Simulation summary

monoclinic zinc tungstate, Ru_W, 1 of 4 replaced by SOGGA → net spin moment of the cell 2 μB, largest spin moment on one atom 1.124 μB
GdBi2O4Cl (P4/mmm, no. 123), Te_Cl, 1 of 4 replaced by DFT-PBEsol (remark: doubtful) → net spin moment of the cell 27.45 μB, largest spin moment on one atom 6.814 μB
Y2Si2O7 (P21/m), W substituting for Y, 1 in 8 by rMS-RPBEl → net spin moment of the cell 3.001 μB, largest spin moment on one atom 2.369 μB
Ruddlesden-Popper Ba2SnO4 (I4/mmm), Nb substituting for Sn, 1 in 5 by SOGGA (remark: doubtful) → net spin moment of the cell 0.274 μB, largest spin moment on one atom 0.163 μB
RbMnP (P4/nmm, no. 129), neutral H_i, 24-atom supercell by hybrid DFT (HSE06) (remark: doubtful: the result may owe much to the strain of another method's geometry) → net spin moment of the cell 27.29 μB, largest spin moment on one atom 3.378 μB
NaTaOCl4, neutral V_Ta in a sheet, 28-atom supercell by DFT-PBEsol → net spin moment of the cell 1 μB, largest spin moment on one atom 0.136 μB
NiCu3O6 (Cmmm, no. 65), N_O (4-fold site), 1 of 18 replaced by HSE12s → net spin moment of the cell 10 μB, largest spin moment on one atom 1.447 μB
Sr3Ti2SnO9 (P-3m1, no. 164), neutral Ti_Sr (site 1 of 2), 30-atom supercell by hybrid DFT (HSE06) → net spin moment of the cell 2 μB, largest spin moment on one atom 1.448 μB
Mg3CdZn2Se6 (Cm, no. 8), neutral V_Mg (site 1 of 3), 36-atom supercell by r2SCAN+D3(BJ)-ATM (remark: doubtful: the moment doesn't fit the electron count, so bands are partly filled on this k-mesh) → net spin moment of the cell 1.748 μB, largest spin moment on one atom 0.251 μB
FePS (P2_1/c, no. 14), Si_P, 25% Si doping by PBEsol+SOC (remark: doubtful: the moment doesn't fit the electron count, so bands are partly filled on this k-mesh) → net spin moment of the cell 0.657 μB, largest spin moment on one atom 0.369 μB, largest orbital moment on one atom, in size 0.013 μB
ordered Cd0.5Hg0.5S0.5Se0.5 (Cm, no. 8), As_S (site 1 of 4), 1 of 8 replaced by SOGGA (remark: doubtful) → net spin moment of the cell 0.332 μB, largest spin moment on one atom 0.067 μB
LiSr2AgO4 (P4/mmm), neutral Ag-on-Li antisite, 32-atom cell by DFT (r2SCAN) (remark: doubtful) → net spin moment of the cell 0.222 μB, largest spin moment on one atom 0.078 μB